Simulation summary

r2SCAN+rVV10 predicts that LiDySe2 (R-3m) (remark: 4f moments left out) has a magnetic moment of 0.00 μ_B/atom.
DFT (r2SCAN) predicts that Mo24AuSi7 (Im-3) has a magnetic moment of 0.00 μ_B/atom.
hybrid DFT (HSE06) gives ordered AgIn0.5Al0.5Se2 (#82) a magnetic moment of 0.00 μ_B/atom.
DFT (r2SCAN) gives LiZrGe (#129) a magnetic moment of 0.00 μ_B/atom.
DFT (r2SCAN) gives Mg2CuAg (#123) a magnetic moment of 0.00 μ_B/atom.
DFT (r2SCAN) predicts that ZnPbAsP (#24) has a magnetic moment of 0.00 μ_B/atom.
r2SCAN+rVV10 predicts that Bi2MoO6 (#29) has a magnetic moment of 0.00 μ_B/atom.
r2SCAN+rVV10 gives MgCd4S5 (I-4m2) a magnetic moment of 0.00 μ_B/atom.
DFT (r2SCAN) gives VFeAs2 (#60) a magnetic moment of 0.00 μ_B/atom.
hybrid DFT (HSE06) predicts that Sr2H2Te (#164) has a magnetic moment of 0.00 μ_B/atom.
r2SCANh gives Mg15PdS16 (#229) a magnetic moment of 0.00 μ_B/atom.
DFT (r2SCAN) predicts that Ni15O16 (C2/m) (remark: the magnetic order is undecided) has a magnetic moment of 0.00 μ_B/atom.
DFT (r2SCAN) predicts that Al2AsP (P-4m2) has a magnetic moment of 0.00 μ_B/atom.
r2SCAN+rVV10 gives Ruddlesden-Popper Ba3Zr2S7 (#139) a magnetic moment of 0.00 μ_B/atom.
DFT (r2SCAN) predicts that NiAs-type TiSb (remark: the magnetic order is undecided) has a magnetic moment of 0.00 μ_B/atom.
r2SCANh predicts that Bi15AlO24 (#1) has a magnetic moment of 0.00 μ_B/atom.
r2SCAN+rVV10 gives rock-salt YS (Fm-3m) a magnetic moment of 0.00 μ_B/atom.
HSE06+D3 gives As2Te2S (#166) a magnetic moment of 0.00 μ_B/atom.
r2SCAN+rVV10 gives CsDy2Ag3Te5 (#63) (remark: 4f moments left out) a magnetic moment of 0.00 μ_B/atom.
r2SCAN+rVV10 gives La2AuIn3 (Pmm2) (remark: the magnetic order is undecided) a magnetic moment of 0.07 μ_B/atom.
r2SCAN+rVV10 gives Nb2H (#21) a magnetic moment of 0.00 μ_B/atom.
DFT (r2SCAN) gives Nd6RhTe5 (C2/m) (remark: 4f moments left out; the magnetic order is undecided) a magnetic moment of 0.09 μ_B/atom.
DFT (r2SCAN) predicts that AgV3O8 (#11) has a magnetic moment of 0.00 μ_B/atom.
r2SCAN+rVV10 gives Ni4Pt5 (#139) a magnetic moment of 0.61 μ_B/atom.